First-principles data

At the HSE06 hybrid DFT level, yttrium monocarbide in C2/m, monoclinic shows a density of electronic states g(E) within roughly 0.4 eV on either side of the Fermi level of 0.443 states/eV per atom.
According to DFT (PBEsol), Hf substituting for Al in ScAlO3 perovskite in Pnma (1 in 8) (remark: doubtful: differences from other cells or methods may come from unequal k-meshes, smearings or other settings) has a highest spin moment of any atom of 0.148 μ_B.